DFT results

With HSE06, we obtain for BrFrITl [No. 10] an energy of mixing from FrTlBr2 and FrTlI2 in the R-3m structure of 13.48 meV/atom.
With HSE06, we obtain for Fr2Tl2I3Br [Pm] an energy of mixing from FrTlBr2 and FrTlI2 in the R-3m structure of 4.407 meV/atom.